Calculated properties

When NdSF (P4/nmm) is calculated with DFT (r2SCAN), the 1D u$_{rms}$(Nd) at 298 K is 0.070 Å, the 1D u$_{rms}$(S) at 298 K is 0.077 Å and the 1D u$_{rms}$(F) at 298 K is 0.090 Å. When free holes in AlAsO$_{4}$ (I-4) is calculated with HSE06 + spin-orbit coupling (remark: The holes are so heavy that they may hop rather than move in bands, which the calculation assumes), the maximum PF/τ at 300 K is 16 ×10¹⁰ W/(m K² s), the maximum PF/τ at 600 K is 14 ×10¹⁰ W/(m K² s) and the maximum PF/τ at 900 K is 12 ×10¹⁰ W/(m K² s). We ran r2SCAN+rVV10 on the cesium manganese telluride Cs$_{2}$Mn$_{3}$Te$_{4}$ (Ibam) and found that its Cs-projected mean phonon frequency is 54 1/cm, its Mn-projected mean phonon frequency is 156 1/cm and its Te-projected mean phonon frequency is 94 1/cm. When GaGeLiO$_{4}$ (R-3) (at 600 K) is calculated with DFT (r2SCAN), the κ$_{L}$ is 3.3 W m-1 K-1, the κ$_{L}$ (isotopically pure) is 3.3 W m-1 K-1, the lattice contribution to the thermal conductivity with 100 nm grains is 2.5 W m-1 K-1, the lattice thermal diffusivity is 1.1 mm²/s, the isochoric heat capacity Cv is 3.01 MJ/(m³ K) and the anharmonic linewidth/frequency (heat-capacity-weighted, %) is 3.3. We ran DFT (r2SCAN) on B33 HfPt and found that its 1D u$_{rms}$(Hf) at 0 K is 0.030 Å and its 1D u$_{rms}$(Pt) at 0 K is 0.030 Å. We ran r2SCAN+U on the lanthanum molybdenum oxide La$_{3}$MoO$_{6}$ (R-3) and found that its dν/dP of the highest-wavenumber mode is 5.0 cm-1/GPa, its Grüneisen parameter of the highest-frequency mode is 1.03, its min. Grüneisen γ (modes ≥ 50 cm-1) is -0.8 and its bulk modulus B is 116 GPa. When ordered Rb$_{0.5}$Na$_{0.5}$Li$_{3}$SiO$_{4}$ (C2/m) is calculated with DFT (r2SCAN) (remark: has imaginary modes; without LO-TO splitting), the maximum zone-center phonon frequency (no LO-TO splitting) is 940 1/cm. When the barium yttrium sulfide BaY$_{2}$S$_{4}$ (Pnma) is calculated with r2SCAN+rVV10, the mean Ba on-site force constant is 79 N/m, the mean Y on-site force constant is 137 N/m and the mean S on-site force constant is 101 N/m.